Computed values

According to PET-OMat-S (machine-learned potential), Ag₂InBS₄ in I-4, tetragonal has a bulk modulus of 66 GPa.

At the PBEsol level, Be₃Zn₅S₇Se in P3m1, trigonal shows a bulk modulus of 82 GPa.

According to PBEsol, Rb2CaCdAs2 in P-4m2 has a bulk modulus of 26 GPa.

At the PET-OMat-S (machine-learned potential) level, CdInPTe in R3m, rhombohedral shows a bulk modulus of 43 GPa.

According to HSE06, Sr₄PBiO in I4mm, tetragonal has a bulk modulus of 43 GPa.

At the MACE-MPA-0 (machine-learned potential) level, Ti2TaGe in Fm-3m shows a bulk modulus of 191 GPa.

According to PET-MAD-S 1.6+D3(BJ) (machine-learned potential), LiNbIrTl in F-43m has a bulk modulus of 170 GPa.

At the PBEsol level, the cesium rhodium fluoride CsRhF₆ in R-3, rhombohedral shows a bulk modulus of 10 GPa.

At the PBEsol level, RhNi2Zn3 in P4/mmm shows a bulk modulus of 181 GPa.

According to SevenNet-0 (machine-learned potential), Ta3W2N5 in P-6m2 has a bulk modulus of 327 GPa.

At the LDA level, the tin lead silicide Sn₄PbSi₃ in R3m, rhombohedral shows a bulk modulus of 54 GPa.

At the Stillinger-Weber (force field) level, Hg3S2Te in Imm2 shows a bulk modulus of 57 GPa.

According to PBEsol, the barium platinum selenide BaPtSe in P6₃/mmc, hexagonal has a bulk modulus of 72 GPa.

According to PET-OMat-S+D3(BJ) (machine-learned potential), B2Ga4As3Sb3 in P3m1 has a bulk modulus of 64 GPa.

At the SevenNet-0 (machine-learned potential) level, RhPtAl2 in Cmmm (remark: doubtful: it relaxed to a cell whose proportions differ from the given one's by over 8%) shows a bulk modulus of 192 GPa.

At the PET-OMAD-S+D3(BJ) (machine-learned potential) level, AgHgPS₄ in Pc, monoclinic shows a bulk modulus of 44 GPa.